Computed values

Compound & Theory & Remark & Reaction enthalpy at 298 K [kJ/mol] \\
\hline
the gas-phase reaction RhH(PF3)4 → Rh(PF3)4 + H & ωB97M(2)//PBE0-D3(BJ) & not checked against measurements & 325.8 \\